DFT results

Within PET-OMat-S (machine-learned potential), La2NiZn [Amm2] (biaxially strained by +3% in the (001) plane) is found to have an E(ε) − E(0) of 6.914 meV per atom and a ⟨σ_∥⟩ (tension positive) of 1.469 GPa.

V2In [I4/mmm] was studied in r2SCAN+rVV10, where its cell volume per atom equals 16 A^3/atom.

Within r2SCAN, BeCdSi2As4 [I-4] ([001] axis strained uniaxially by -1.5%) is found to have a cell volume per atom of 21 A^3/atom.

MgSc2Ir [P4/mmm] (at the lattice parameters of MgSc2Ni) was studied in r2SCAN (remark: doubtful), where its mean magnitude of the group velocity on the Fermi surface equals 2.726 10⁵ m/s.

Within r2SCAN, In3GaAs3Sb [R3m] is found to have a cell volume per atom of 29 A^3/atom.

Within LDA, MgAl2Te4 [P-42m] is found to have a cell volume per atom of 31 A^3/atom.

La2Pd2GeAs [P-6m2] was studied in HSEsol+SOC, where its calculated energy gap equals 0.0 eV.

CaPdF6 [Fm-3m] was studied in PBEsol, where its shear modulus (VRH average) equals 22.14 GPa, its aggregate Young's modulus Y (VRH) equals 59.08 GPa, its C11 equals 148.6 GPa, its C12 equals 14.71 GPa and its C44 equals 8.17 GPa.

Within r2SCAN, Ca2SnSe2S [Imm2] (biaxially strained by +1.5% in the (001) plane) is found to have a lattice parameter a of 4.228 Å, a b-axis length of 6.000 Å, a unit cell dimension c of 12.46 Å, a D_calc of 4.088 g/cc, a mean NN distance of 2.926 Å and a min. Sn–1NN distance of 2.962 Å.

Within r2SCAN, ordered Mg0.25Zn0.5Cd0.25Te0.5Se0.5 [Pm] is found to have an effective mass of electrons of 0.15 m_0.

Within TASK, Ni2SiO4 [Fd-3m] (-1.5% biaxial strain in the (111) plane) is found to have a magnetic moment of 0.6 μB/atom.

Within PBEsol, ordered KMg0.5Cd0.5As [P-4m2] is found to have a C33 of 42.51 GPa, a C44 of 13.97 GPa, a Voigt-Reuss-Hill Poisson ratio ν_VRH of 0.236, a speed of sound (longitudinal, polycrystalline) of 3.760 km/s, a polycrystalline transverse sound velocity of 2.210 km/s and an elastic Debye temperature θ_D of 244.6 K.